Computed values

1. BBaSe₃ (space group C2/m): r2SCAN+rVV10 imaginary part of the dielectric constant due to interband transitions at 0.5 eV 0.02, imaginary part of the dielectric constant due to interband transitions at 0.75 eV 0.07, imaginary part of the dielectric constant due to interband transitions at 1 eV 0.43, imaginary part of the dielectric constant due to interband transitions at 1.25 eV 0.44, imaginary part of the dielectric constant due to interband transitions at 1.5 eV 0.53, imaginary part of the dielectric constant due to interband transitions at 2 eV 0.28